| Compound | Symmetry | Theory | E_f [eV per atom] |
|---|---|---|---|
| trigonal AlGeTe | No. 156 | r2SCAN+rVV10 | -0.1 |
| tetragonal In₁₁P₈Te₄ | No. 111 | r2SCAN+rVV10 | -0.3 |